Calculated properties

Formula & Symmetry & Method & Remark & Heat of formation [eV/atom] \\
\hline
SO2 & Ima2 & HSE06 & doubtful: it includes the strain energy of another functional's geometry & -0.96 \\
cubic Ba3 Mg1 O1 & Pm3̄m & SOGGA & - & -1.05 \\
monoclinic Au2 Mg1 S1 Se3 Si1 & Cm & PBEsol & - & -0.39 \\
monoclinic Ba1 Se4 Sn2 Sr1 & P2/m & r²SCAN & - & -1.33 \\
tetragonal Ni1 Ta1 & P4/mmm & PET-OMat-S (machine-learned potential) & - & -0.16 \\
tetragonal C3 Ge5 & I4̄2m & PET-OMat-S+D3(BJ) (machine-learned potential) & - & 0.47 \\
monoclinic In1 Lu1 O7 Si2 & C2 & r²SCAN & - & -2.99 \\
monoclinic Hf1 S2 Se2 Sn1 & C2 & r²SCAN & doubtful: it includes the strain energy of another functional's geometry & -0.85 \\
CsKSe & R-3m & rMS-RPBEl & - & -1.07 \\
monoclinic Cd1 Cu1 In1 S3 & Cm & SevenNet-l3i5 (machine-learned potential) & - & -0.53 \\
Sr2NF & Fd-3m & PBEsol & - & -1.92 \\
hexagonal Ag6 Al1 Ca2 Ga3 & P6̄m2 & PBEsol & - & -0.27 \\
rhombohedral Nb1 S6 V2 & R3̄ & r²SCAN+rVV10 & doubtful & -1.17 \\
tetragonal Cu2 Ge1 Mg1 Se4 & I4̄2m & LAK & doubtful: it includes the strain energy of another functional's geometry & -0.59 \\
Ca2Pd2Sn & Immm & r²SCAN-L & - & -0.77 \\
tetragonal Ni1 Si1 Zr1 & P4/nmm & PBEsol & - & -0.94 \\
CaMg4Ge3 & P4/mmm & vdW-DF-C09 & - & -0.40 \\
monoclinic H2 K2 S1 & C2/c & SCAN+rVV10 & - & -0.79 \\
K3AlGa2Sb3H3 & Cm & r²SCAN & - & -0.42 \\
trigonal Cu2 Sr1 Te2 & P3̄m1 & LDA & - & -0.65 \\
orthorhombic Ir3 Li3 Si1 Sn2 Ti3 & Imm2 & AM05 & - & -0.74 \\
orthorhombic Hg1 Mg1 Te2 & Pmn2₁ & TPSS & - & -0.47 \\
Li4BaSb2 & R-3m & PET-MAD-S 1.6 (machine-learned potential) & - & -0.93 \\
MoTa2W3 & P2/m & HSE06 & - & -0.08 \\